According to DFT-PBE, a nanosheet of NiCl2 has an electron affinity of 5.47 eV. At the DFT (r2SCAN) level, a nanosheet of Hf3TiSe4Te4 (remark: doubtful) shows a work function of 4.93 eV. At the HSE06@PBE level, HfSnO4 [Cmmm] shows a calculated band gap of 4.18 eV. According to PBE+SOC, In2GaSb3 [P3m1] (remark: doubtful) has a density of states within about 0.2 eV of the Fermi level of 0.029 states/eV per atom. At the r2SCAN+rVV10 level, spinel MgCr2S4 (pressure: 5 GPa) shows a calculated band gap of 1.55 eV. Measurements on HgSe (sphalerite, F-43m) find a formation enthalpy of -58.6 kJ/mol. According to DFT-PBE, wurtzite HgSe [P63mc] has a formation energy of -0.20 eV per atom. At the DFT (LDA) level, rutile TiO2 (+3% [001] uniaxial strain) shows an energy relative to the unstrained cell of 10.78 meV/atom and a uniaxial stress, positive in tension of 11.26 GPa. According to DFT (r2SCAN), Li2PdSb [F-43m] has a density of states within about 0.2 eV of the Fermi level of 0.309 states/eV per atom and a mean Fermi velocity of 8.185 10⁵ m/s. According to PET-OMAD-S (machine-learned potential), ZrSnGeSi3N8 [R3m] (+1.2% uniaxial strain along [0001]) has an energy relative to the unstrained cell of 1.777 meV/atom and a uniaxial stress, positive in tension of 4.426 GPa. According to DFT (r2SCAN), spinel Cd2SnO4 (remark: doubtful: it includes the strain energy of another functional's geometry) has an energy relative to the Imma structure of 101.0 meV/atom. At the PET-MAD-S 1.6+D3(BJ) (machine-learned potential) level, wurtzite AlP [P6_3mc] shows a volume of 20.3 Å³ per atom. At the DFT-PBEsol level, InGaAl4N6 [Cm] (-2.25% [100] uniaxial strain) shows a longest distance from Al to its first shell of neighbours of 1.952 Å and a mean transverse strain of 0.596 %. At the LAK level, Pb2TiAsO6 [Fm-3m] (pressure: 4 GPa) shows a density of states within about 0.2 eV of the Fermi level of 0.143 states/eV per atom. At the DFT-PBEsol level, Ge13Si3 [Cm] shows a formation energy of 0.02 eV per atom. At the HSE03 level, a sheet of SnYSbTe4 (remark: doubtful) shows an electron affinity of 5.30 eV. According to DFT-PBE, CsW2C6 [Fd-3m] has a volume of 21.2 Å³ per atom. According to DFT-PBE, cubic perovskite BaTiO3 (+2.4% biaxial (110) strain at constant perpendicular cell length) has an energy relative to the unstrained cell of 17.07 meV/atom and a mean in-plane stress, positive in tension of 8.524 GPa. According to PET-OMat-S (machine-learned potential), Ni2HfTiO6 [R3] (+0.8% biaxial strain in the (0001) plane) has a volume of 11.0 Å³ per atom. According to PET-OMat-S (machine-learned potential), Mn6PbGe [P4/mmm] (remark: not the ground state; without LO-TO splitting) has a highest zone-center phonon frequency of 279 cm⁻¹. At the DFT (LDA) level, AlBN2 [Cm] shows a volume of 9.8 Å³ per atom. According to DFT-PBE, Ag2O3 [Fdd2] (-1% uniaxial strain along [001]) has a hole mass (harmonic mean over directions) of 3.112 m_e. At the DFT-PBEsol level, Y2CuO4 [I4/mmm] shows a formation energy of -2.81 eV per atom. According to PBE+U, Ca2CuNi2O5 [Cmmm] has a volume of 12.3 Å³ per atom. According to PBE+D3(BJ), HgMgS2 [P4/mmm] has a density of states within about 0.2 eV of the Fermi level of 0.206 states/eV per atom and a mean Fermi velocity of 5.681 10⁵ m/s.